According to PBE+D3(BJ), rhombohedral ordered Al0.5Ga0.5P0.5As0.5 (space group R3m) (remark: doubtful: the cell and its end members may not have kept one structure) has a formation energy referenced to the R3m phases of Al2PAs and Ga2PAs of 10.71 meV per atom. According to GFN1-xTB (tight binding), rhombohedral ordered Al0.75Ga0.25P0.5As0.5 (space group R3m) (remark: doubtful: the cell and its end members may not have kept one structure) has a formation energy referenced to the R3m phases of Al2PAs and Ga2PAs of -18.23 meV per atom.